Computed values

Sn2Si4C5Ge (space group Pmm2), at 15 GPa
functional: r²SCAN-L
DOS near E_F (about ±0.4 eV): 0.084 states/eV per atom

Sc2S2Te (space group I4/mmm, No. 139)
functional: r²SCAN-L
direction-averaged hole mass m_h (harmonic mean): 0.447 m_e

Ga2SeS (space group P2/m), +1% uniaxial strain along [010], other dimensions held
functional: PBE0
theoretical smallest direct gap: 3.085 eV

SbS (space group P-3m1, No. 164)
functional: rVV10
volume: 26.5 Å³ per atom

Mg3Y2Lu2Co2 (space group C2/m, No. 12), C2/m configuration, 75% heteroatomic pairs
functional: r²SCAN+rVV10
remark: doubtful: it includes the strain energy of another functional's geometry
E_f: -0.08 eV/atom

PtIr2Si2 (space group P-3m1, No. 164)
functional: LDA (VWN)
theoretical band gap E_g: 0.00 eV

Mn2PtIn3 (space group P4/mmm, No. 123)
functional: MACE-MPA-0 (machine-learned potential)
lowest zone-centre optic mode frequency (negative when imaginary): 47.90 cm^-1

Pb5SO8 (space group P21/c, No. 14)
functional: GW (G0W0 from PBE)
theoretical band gap E_g: 3.11 eV